First-principles data

Eliashberg theory (on r2SCAN's linear response, with PBEsol's spin-orbit correction) run on tetragonal ScTa₂Al₄ [No. 139], spin-orbit: if heavy finished: superconducting transition temperature from isotropic Eliashberg theory = 0.0 K, anisotropic Eliashberg Tc with the r2SCAN functional (incl. SOC correction, if any) = 0.0 K, electron-phonon interaction constant λ = 0.26, α²F-weighted log-average phonon energy from r2SCAN, including any correction for SOC = 19.9 meV, electronic heat capacity coefficient calculated with r2SCAN, after any correction for spin-orbit interaction = 7.25 mJ/(mol K²), r2SCAN λ⟨ω²⟩ with spin-orbit correction where applied = 152 meV²
phonons alone in r2SCAN, at 300 K run on tetragonal RhCu₈ [No. 139] finished: electronic mean free path ℓ at T = 300 K from r²SCAN, with any spin–orbit coupling correction included = 21.5 nm, resistivity due to phonon scattering at 300 K, calculated with the r2SCAN functional and any correction for spin-orbit interaction = 4.51 μΩ·cm
HSE06 run on tetragonal Hg₂SiSe₄ [No. 121] finished: theoretical smallest direct band-gap energy Eg,dir = 1.66 eV, theoretical band-gap energy (incl. SOC) = 1.52 eV, theoretical density = 6.26 g/cm³, E_hull (compound itself excluded from the hull) = 7 meV per atom
the Boltzmann equation for a metal (r2SCAN, scaled by Ziman's formula, with PBEsol's spin-orbit correction) run on D03 TaW₃ finished: resistivity due to phonon scattering at 77 K, calculated with Ziman's formula = 0.67 μΩ·cm
r2SCAN+rVV10 run on tetragonal AgCu₂AsTe₄ [No. 121], (3 1 2) slab finished: γ_surf = 0.44 J m-2
Boltzmann transport at a constant relaxation time (r2SCAN's bands fitted to HSE06's, with spin-orbit coupling) run on monoclinic Na₃BP₂ [No. 14], temperature: 600, bands: hse06, doping: 19 finished: CRTA Seebeck coefficient α at nh = 10¹⁹ cm⁻³ and T = 600 K = 436 uV/K, hole conductivity effective mass at 600 K and a carrier concentration of 10¹⁹ cm⁻³ = 1.45 m0, hole Fermi-surface complexity factor (carrier density 10¹⁹ cm⁻³, T = 600 K) = 1.0, power factor S²σ at optimal hole doping at 600 K for a relaxation time of 10 fs = 13.8 μW/(cm K²), p-type PF_max (best axis, 600 K, τ = 10 fs) = 23.0 μW/(cm K²), best-to-worst-axis S²σ ratio at 600 K, at the hole concentration that maximizes the best-axis S²σ = 3.7
phonons at Γ and the response to a field (r2SCAN+rVV10) run on WTeS [P-3m1] finished: relative permittivity εr (static, AMSET input) = 13.2, effective polar phonon energy = 21 meV
HSE06 run on Hg2BeTe3 [Cmc21] finished: V/N = 30.2 Å³ per atom
r2SCAN run on trigonal Sc₉In₃O₂ [No. 164] finished: theoretical density = 4.84 g/cm³, E_hull (compound itself excluded from the hull) = 9 meV per atom, atomisation energy per atom = 4.76 eV atom⁻¹, density of states at the Fermi level = 0.57 per eV per atom
HSE06+D3 run on Rb2Se2O5 [C2221] finished: V/N = 18.0 Å³ per atom
r2SCAN run on monoclinic Mn₂VO₅ [No. 15] finished: degree of cancellation of the positive thermal expansivity contribution by negative-γ phonon modes at T = 300 K (r2SCAN meta-GGA) = 10 %, direction-averaged CLTE at 300 K (full QHA with r2SCAN) = 6.5 ppm/°C
r2SCAN run on orthorhombic CsAu₃Ga₂ [No. 62], (1 0 1) slab finished: work function = 2.71 eV